Simulation summary

- reaction HCl* → Cl* + H* on Al-terminated RuAl(100) precovered with 5.6 Cl per nm², surface cell area 1.07 nm²: RPBE//rev-vdW-DF2 (remark: the search may have missed a lower arrangement of the layer; it binds differently on the clean surface; the clean surface's value is doubtful) energy of the transition state less that on the clean surface, both relative to the gas 0.13 eV
- ferroelectric orthorhombic hafnium dioxide, hydrogen interstitial adjacent to a substitutional aluminum impurity at the hafnium site (H(i)–Al(Hf)), charge -1, spin 1/2, about C1 symmetry, nucleus: Hf with 7 O at 2.04 to 2.26 Å, 3.22 Å from the atom with the most spin: HSE06 (remark: hardly checked against measurements for such a metal; this charge is never the stable one; the electron may be partly the host's own; the orbital term is left out, and may be large; the isotropic part lacks core polarization) principal ¹⁷⁷Hf hyperfine value (smallest in size) -5.79 MHz, principal ¹⁷⁷Hf hyperfine value (middle in size) -9.41 MHz, principal ¹⁷⁷Hf hyperfine value (largest in size) 16.6 MHz
- the reaction Cu(hfac)(cod)(g) + Al(CH3)3(g) → Cu(s) + Al(hfac)(CH3)2(g) + cod(g) + CH3(g), cod: 1,5-cyclooctadiene, hfac: hexafluoroacetylacetonate: RPBE//rev-vdW-DF2 (remark: this method missed its lab check, putting depositions too far uphill) electronic reaction energy -0.28 eV, reaction free energy with each gas at 1 bar (200 °C) -1.03 eV, reaction free energy with each gas at 1 bar (300 °C) -1.17 eV, reaction free energy with each gas at 1 bar (400 °C) -1.31 eV
- germanium-I, antimony on a lattice site adjacent to phosphorus on a lattice site (SbGe–PGe), overall spin moment 0 μB when the defect charge is +2, 1 μB when it is +1: HISS + one-dimensional multiphonon theory with HSE06 coupling (remark: one charge is never the lowest (negative U); the pair isn't bound at some charges; from an extrapolated curve; near or past the s-wave limit, so it only shows fast capture; such values missed their lab check badly, and real capture can be far faster) direct multiphonon capture cross-section at 300 K (electron capture at charge +2) 1.1e-13 cm²
- dangling orbital on indium coordinated by two P and one O in the vicinity of the interface that Al2O3 forms with the In-terminated (001) surface of InP, 0.4 Å into the InP from interface 2, the lower cation-terminated (001) face of InP against Al2O3, total charge +1, reaction: In-H → bare In + H in a nearby bond: r2SCAN (remark: one path at one site in one model; the bonds that change differ from those named; the products have a lower arrangement; not checked against measurements) reverse barrier 0.46 eV
- tungstenite (tungsten disulphide) (space group #194), vacancy on the sulfur sublattice adjacent to a substitutional carbon impurity at the sulfur site (VS–CS), 2H polytype, at the measured lattice, charge 0, C3v symmetry, local vibrational mode: the highest of 2, 2-fold degenerate: HSE06 harmonic wavenumber 794 cm-1
- HZO (space group #2), substitutional tungsten impurity at the hafnium site (WHf), atomically ordered alloy, each species in equilibrium with its pure elemental phase: HSE06 (remark: a hybrid suits this metal reservoir poorly; not checked against measurements) formation energy with Fermi level at valence band top (charge -3) 22.01 eV, formation energy with Fermi level at valence band top (charge -4) 27.37 eV
- hexagonal tungsten carbide (space group #187), diffusion of interstitial gold: r2SCAN Bader charge of Au (at the transition state) -0.59 e, magnetic moment of Au (at the transition state) 0 μB, relaxation volume (at the transition state) 23.5 Å³, shortest Au-C distance (at the transition state) 2.07 Å, shortest Au-W distance (at the transition state) 2.32 Å
- wurtzite gallium(III) nitride, native nitrogen interstitial adjacent to a substitutional scandium impurity at the gallium site (N(i)–Sc(Ga)), overall spin moment 1 μB when the defect charge is 0, 0 μB when it is -1: HISS (remark: such barriers missed their lab check, and real ones can be far lower) classical capture barrier from the configuration-coordinate curves (electron capture at charge 0) 0.12 eV, Marcus capture barrier (electron capture at charge 0) 0.01 eV, classical capture barrier from the configuration-coordinate curves (hole capture at charge -1) 2.11 eV, Marcus capture barrier (hole capture at charge -1) 0.86 eV
- N substituting for O near the a-Al2O3/a-In3GaZn2O8 interface, 5.3 Å into the amorphous Al2O3 from interface 1, at a site bonded to 4 Al, Fermi level at the VBM of amorphous In3GaZn2O8, against N2 molecules and O2 molecules: HSE06 (remark: one site in one model; not checked against measurements) formation energy (charge +1) 3.70 eV, formation energy (charge 0) 5.18 eV, formation energy (charge -1) 7.19 eV
- inward diffusion of S at the Ru(0001) surface, 1.7 S atoms/nm², from its most stable site on the surface to that 2.15 to 4.3 Å deep: RPBE + harmonic transition-state theory on rescaled rev-vdW-DF2 geometries and vibrations (remark: not checked against measurements; the saddle leads to a state with a displaced host atom) log10 of the rate constant in s⁻¹ (200 °C) -57.6, log10 of the rate constant in s⁻¹ (300 °C) -45.4, log10 of the rate constant in s⁻¹ (400 °C) -36.8
- amorphous In-Ga-O with In:Ga = 1:1, In atom (with a share of the trapped electrons; neighbours O at 2.10, 2.11 and 2.13 Å; nearest metal In at 2.76 Å; 1.49 Å from the defect) at an O vacancy with one H 3.4 Å away (charge -1; as H on metal; the missing O was bonded to 3 In and 1 Ga; the metals nearest to the vacant site are In at 1.5 Å, In at 2.0 Å, Ga at 2.2 Å, In at 3.3 Å and Ga at 3.6 Å): r2SCAN (remark: not checked against measurements; a learned potential made the glass; metals trap two of the electrons, and in HSE06 such forms are almost never as stable as charge +1; without the cell's charged background, about 0.2 eV higher per unit of positive charge; with the core hole its sign may differ) initial-state In 1s binding-energy shift (relative to its element's mean in the defect-free film) 0.26 eV, initial-state In 1s binding-energy shift (relative to the same atom without the defect) 0.17 eV
- diffusion of the pair of substitutional Cu and a vacancy on Ti sites along the Σ5 (210)[001] symmetric tilt grain boundary in rock-salt TiN: RPBE (remark: not checked against measurements) segregation energy from the same defect in bulk TiN (negative if bound) -1.17 eV
- regular Si–O bond near the SiO2/4H-SiC interface on the polar faces, model 3, 0.2 Å into the amorphous SiO2 from interface 1, the Si face, (0001), of 4H-SiC against SiO2, total charge 0, reaction: Si-O + H2O → Si-OH + H-O: r2SCAN+rVV10 (remark: one path at one site in one model; a route with other bond changes is lower; HSE06 and r2SCAN have different tops; not checked against measurements) forward barrier 1.89 eV, reverse barrier 2.05 eV
- a single Au adatom at an A step (with a square microfacet) of Ti(0001): transition-state theory on RPBE with PBEsol's prefactor (remark: the same calculation in r2SCAN+rVV10 missed its lab check on barriers; the prefactor is assumed, and may be tenfold off) rate per path of descending the step by exchange (25 °C) 5100 s⁻¹, rate per path of descending the step by exchange (100 °C) 260000 s⁻¹, rate per path of descending the step by exchange (250 °C) 2.3e+07 s⁻¹, rate per path of descending the step by exchange (400 °C) 2.7e+08 s⁻¹
- amorphous Ga-Zn oxide (Ga:Zn = 1:1), Zn atom (neighbours O at 1.87, 1.94 and 1.96 Å; nearest metal Zn at 2.85 Å; 2.32 Å from the defect) at interstitial H (charge +1; as a hydroxyl; nearest metals Zn at 2.3 Å, Zn at 2.3 Å, Ga at 2.4 Å, Zn at 2.5 Å and Ga at 3.0 Å): HSE06 on r2SCAN geometries (remark: such values missed their lab check; a learned potential made the glass) quadrupole coupling C_Q of ⁶⁷Zn 50.5 MHz, field-gradient asymmetry η 0.60
- antipolar Pbca phase of ZrO2 with Ge and Ce substituted on 6.25% and 6.25% of the cation sites, respectively, unstressed, disorder represented by a single Zr28Ge2Ce2O64 quasirandom cell: HSE06 on r2SCAN+rVV10 geometries (remark: not checked against measurements) energy relative to the polar Pca21 phase 28.4 meV per formula unit
- amorphous oxide with a metal composition of In:Ga:Zn = 10:1:1, In atom (with a share of the trapped electrons; neighbours O at 2.13, 2.19, 2.30, 2.35 and 2.58 Å; nearest metal In at 3.20 Å; 2.01 Å from the defect) at an O vacancy (charge 0; the missing O was bonded to 4 In; nearest metals In at 1.8 Å, In at 2.0 Å, In at 2.4 Å, In at 2.7 Å and In at 3.9 Å): HSE06 on r2SCAN geometries (remark: such values missed their lab check, which had only other elements; a learned potential made the glass) quadrupole coupling C_Q of ¹¹⁵In 151 MHz, field-gradient asymmetry η 0.44
- monoclinic HfO2(001) on amorphous SiO2, Si atom (bonded to 3 O at 1.62 to 1.71 Å and 1 Si at 2.36 Å; 1.4 Å from the defect's centre; 1.5 Å into the amorphous SiO2 from the interface) at an O vacancy (charge 0; 2.0 Å into the amorphous SiO2 from the interface) in a stack: HSE06 (remark: one small model of the interface) intrinsic-atomic-orbital (IAO) charge of Si (ground state) 1.33 e
- O vacancy near the interface of amorphous Al2O3 on monolayer WSe2, 4.3 Å from interface 2 in a-Al2O3, coordinated by 3 Al: HSE06+D3(BJ) (remark: one site in one model; a metastable level; this method missed its lab check) transition level above valence band of monolayer WSe2 (+1/0) 1.27 eV, transition level below conduction band of monolayer WSe2 (+1/0) 0.48 eV, transition level above valence band of amorphous Al2O3 (+1/0) 3.55 eV, transition level below conduction band of amorphous Al2O3 (+1/0) 1.89 eV
- a-BN (sp²), reaction B-N + H2S → B-SH + H-N of one molecule with one B-N bond, 3-bond average, typical sites: rev-vdW-DF2 on r2SCAN+rVV10 geometries (remark: barely checked against measurements; the glass is a bond-switching model; probably about 0.2 eV too low, to judge by coupled cluster on molecules; at some sites the attacked bond doesn't fully break; at some sites a higher saddle may lie on the way) transition-state energy (relative to the free gas and the empty glass) 1.94 eV, activation barrier (from the molecule's lowest state beside the bond) 2.13 eV
- non-crystalline TeO2, reaction Te-O + H2O → Te-OH + H-O of one molecule with one Te-O bond, one representative site, d(Te–O) = 1.86 Å, ∠Te–O–Te = 156°, attacked Te bound to 4 O, leaving O to 2 Te: PBE0-D3(BJ) on r2SCAN+rVV10 geometries (remark: not checked against measurements; a learned potential made the glass) energy of the molecule beside the bond before it reacts (relative to the free gas and the empty glass) -0.41 eV
- rhombohedral Bi3SbTe6 (space group #166), substitutional hydrogen impurity at the tellurium site (HTe), ordered alloy, Wyckoff 6c, site NN: 3 Bi, d_avg = 3.07 Å: r2SCAN+rVV10 with HSE06 band edges (remark: spin-orbit coupling matters here, and is left out; a charge may not be stable; this method missed its lab check) transition level above valence band (+1/-3) 0.41 eV, transition level below conduction band (+1/-3) 0.28 eV
- amorphous In-Ga-Zn oxide (In:Ga:Zn = 2:1:3), O atom (of those within 4 Å) whose 1s level changes most at interstitial H (charge -1): LAK ΔSCF on r2SCAN geometries (remark: not checked against measurements; a learned potential made the glass; without the cell's charged background, about 0.2 eV higher per unit of positive charge; some sites aren't minima in HSE06; some sites include a lasting rearrangement of the glass; most sites probably have a lower form) core-level O 1s binding-energy shift (relative to its element's mean in the defect-free film, mean over the 3 sites where it's bonded to 1 In, 1 Ga and 1 Zn) -0.51 eV, core-level O 1s binding-energy shift (relative to its element's mean in the defect-free film, mean over the 3 sites where it's bonded to 1 In, 1 Ga and 2 Zn) -0.14 eV, core-level O 1s binding-energy shift (relative to its element's mean in the defect-free film, mean over the 3 sites where it's bonded to 1 In and 3 Zn) 0.10 eV